r²SCAN gives Li2YSbTe3Se in Pm (remark: doubtful) a me* of 0.40 m₀.